crystal & symmetry & case & functional & remark & energy of substitution [eV] \\
\hline
CdMgBr$_{2}$I$_{2}$ & #25 & S$_{\mathrm{I}}$ (next to 2 Cd), on 1 of 8 sublattice sites & DFT (PBE) & doubtful: it includes the strain energy of another functional's geometry & 1.78 \\
MgCdZnS$_{3}$ & #156 & Te$_{\mathrm{S}}$ (next to 3 Cd and 3 Zn), on 1 of 12 sublattice sites & PET-OMat-S+D3(BJ) (machine-learned potential) & - & 1.35 \\
Ag$_{3}$Al$_{4}$ & #139 & B$_{\mathrm{Al}}$ (next to 4 Ag and 8 Al), on 1 of 20 sublattice sites & DFT (LDA) & doubtful: it includes the strain energy of another functional's geometry & 2.00 \\
SnSi$_{3}$C$_{2}$Ge$_{2}$ & #25 & Sb$_{\mathrm{Ge}}$ (2-fold site), +3% biaxial strain in the (001) plane (indexed on the ordered cell), 1 in 8 & DFT (LDA) & - & 0.00 \\
In3GaTeSe3 & P3m1 & S substituting for Se (site 3 of 3), 1 in 12 & SevenNet-0+D3(BJ) (machine-learned potential) & - & -0.16 \\
ordered Sn$_{0.125}$Ge$_{0.25}$Si$_{0.625}$ & #156 & Sb$_{\mathrm{Ge}}$ (next to 1 Ge and 3 Si), on 1 of 8 sublattice sites & DFT (PBEsol) & - & 0.75 \\
ordered WS$_{0.25}$Se$_{1.75}$ & #156 & Ga$_{\mathrm{W}}$ (site 1 of 4), on 1 of 12 sublattice sites & DFT (PBE) & doubtful: it includes the strain energy of another functional's geometry & 3.46 \\
Pb$_{5}$SSe$_{2}$Te$_{2}$ & #8 & As$_{\mathrm{Te}}$ (site 1 of 2), on 1 of 6 sublattice sites & r2SCAN+rVV10+SOC & doubtful: it includes the strain energy of another functional's geometry & 1.22 \\
In$_{5}$AlP$_{2}$As$_{4}$ & #6 & Si$_{\mathrm{As}}$ (site 2 of 4), on 1 of 8 sublattice sites & DFT (r2SCAN) & - & 1.80 \\
Si$_{6}$CGe$_{5}$ & #156 & As$_{\mathrm{Ge}}$ (site 1 of 5), on 1 of 15 sublattice sites & DFT (PBEsol) & doubtful: it includes the strain energy of another functional's geometry & 0.26 \\
CuAl$_{3}$ & #164 & Ga$_{\mathrm{Al}}$ (next to 9 Al and 3 Cu), on 1 of 27 sublattice sites & DFT (PBEsol) & - & 0.08 \\
HfZrCN & #156 & Ti$_{\mathrm{Hf}}$, on 1 of 9 sublattice sites & SevenNet-0 (machine-learned potential) & - & 0.45 \\
ZnCdIn$_{4}$O$_{8}$ & #119 & Sn$_{\mathrm{In}}$, on 1 of 8 sublattice sites & SevenNet-l3i5 (machine-learned potential) & - & 0.13 \\
RuNiAgAl$_{2}$ & #107 & Pt$_{\mathrm{Ag}}$, on 1 of 5 sublattice sites & PET-OMat-S (machine-learned potential) & - & -1.10 \\
beta-germanium nitride & #176 & B$_{\mathrm{Ge}}$, on 1 of 12 sublattice sites & PET-OMat-S (machine-learned potential) & - & 0.32 \\
vanadium aluminum carbide MAX phase & #194 & P$_{\mathrm{C}}$, on 1 of 8 sublattice sites & PBE+rVV10L & doubtful: it includes the strain energy of another functional's geometry & 1.94 \\
ordered Ge$_{1.5}$Si$_{1.5}$N$_{4}$ & #6 & Ce$_{\mathrm{Si}}$ (site 2 of 3), on 1 of 6 sublattice sites & SevenNet-l3i5+D3(BJ) (machine-learned potential) & - & 2.59 \\
MgHfSi$_{2}$O$_{7}$ & #5 & Cu$_{\mathrm{Mg}}$, on 1 of 4 sublattice sites & MACE-MPA-0 (machine-learned potential) & - & 5.00 \\
spinel zinc gallate & - & Al$_{\mathrm{Zn}}$, on 1 of 4 sublattice sites & SevenNet-l3i5 (machine-learned potential) & - & -1.59 \\
ordered Ge$_{0.125}$Si$_{0.875}$ & #156 & Bi$_{\mathrm{Ge}}$, on 1 of 4 sublattice sites & SevenNet-0 (machine-learned potential) & - & 1.13 \\
TiSnS$_{4}$ & #74 & Zr$_{\mathrm{Sn}}$, on 1 of 6 sublattice sites & PET-OMat-S (machine-learned potential) & - & -3.59 \\
In$_{2}$Ga$_{2}$S$_{3}$Se & #156 & Cl$_{\mathrm{S}}$ (site 3 of 3), on 1 of 12 sublattice sites & SevenNet-0+D3(BJ) (machine-learned potential) & - & -0.44 \\
ZnGeCS & #24 & Se$_{\mathrm{S}}$, on 1 of 8 sublattice sites & DFT (PBEsol) & - & 0.51 \\
Rh$_{2}$Sn & #62 & Ga$_{\mathrm{Sn}}$, on 1 of 8 sublattice sites & DFT (PBEsol) & - & -0.15 \\
Y$_{2}$PdNiBi$_{2}$ & #160 & Cu$_{\mathrm{Ni}}$, on 1 of 4 sublattice sites & MACE-MPA-0+D3(BJ) (machine-learned potential) & - & 0.51 \\
alpha-lithium nitride & - & Se$_{\mathrm{N}}$, +1% biaxial strain in the (0001) plane, 1/8 doping & r2SCAN+D4 & doubtful: it includes the strain energy of another functional's geometry & -0.23 \\
LaSbTe & Cmme & Nb substituting for Sb, under +0.8% of biaxial strain in the (110) plane (on the ordered crystal's own axes), 1 in 8 & DFT (PBE) & - & 3.41 \\
TiTaAl$_{6}$ & #123 & Si$_{\mathrm{Al}}$ (next to 8 Al, 2 Ta and 2 Ti), on 1 of 24 sublattice sites & PET-OMat-S (machine-learned potential) & - & 0.15 \\
In2Al2AsSb3 & Pmm2 & Cd substituting for In (next to 2 As and 2 Sb), 1 in 8 & DFT (LDA) & doubtful: it includes the strain energy of another functional's geometry & 0.74 \\
ZnSnF6 & Pm & Hf substituting for Sn, 1 in 4 & WC & doubtful: it includes the strain energy of another functional's geometry & -7.59 \\
InBP$_{2}$ & #115 & Ge$_{\mathrm{In}}$, on 1 of 8 sublattice sites & PBE+D3 & - & 0.52 \\
In$_{2}$Al$_{2}$P$_{3}$As & #6 & Te$_{\mathrm{As}}$, on 1 of 4 sublattice sites & DFT (r2SCAN) & doubtful & 1.30 \\